{"formula": "Zn at the Σ9 (221)[1-10] symmetric tilt grain boundary in bcc Mo", "case": "1.12 solute atoms per nm²", "xc": "PBEsol", "remark": "the same calculation in r2SCAN missed its lab check", "segregation energy from its most stable site in bulk Mo (negative if bound) (most stable site) [eV]": -0.87}